- Ge₂Sn (space group P3m1, No. 156), -0.75% (0001) biaxial strain: GFN1-xTB (tight binding) energy difference ΔE with respect to the unstrained lattice 1.107 meV/atom, average in-plane stress (tensile positive) -0.758 GPa
- Pb₃Se₂Te (space group Immm, No. 71), -2.4% strain along the [010] axis, no transverse cell relaxation: GFN1-xTB (tight binding) energy difference ΔE with respect to the unstrained lattice 15.86 meV/atom, applied uniaxial stress (σ > 0 for tension) -8.012 GPa
- Mg3ZnS4 (space group Pm-3m), -2.25% biaxial strain in the (001) plane, other dimensions held: GGA-PBEsol energy difference ΔE with respect to the unstrained lattice 12.52 meV/atom, average in-plane stress (tensile positive) -5.223 GPa
- W₃MoO₁₂ (tungsten molybdenum oxide) (space group P4/mmm, No. 123), under uniaxial strain of -1% in the [100] direction: GGA-PBEsol energy difference ΔE with respect to the unstrained lattice 2.936 meV/atom, applied uniaxial stress (σ > 0 for tension) -6.550 GPa